Computed values

RPBE on r2SCAN geometries predicts that interstitial Li (Li(i)) diffusion in cubic tantalum (Ta) in Im-3m (remark: not checked against measurements) has a dissolution energy of Li at the rate-limiting saddle point (reference: bulk lithium) of 3.97 eV.
RPBE on r2SCAN geometries gives Os migration by the interstitial mechanism in ZrB2 in P6/mmm (remark: not checked against measurements; may not be converged with the cell's size) a dissolution energy of Os at the rate-limiting saddle point (reference: bulk osmium) of 12.23 eV.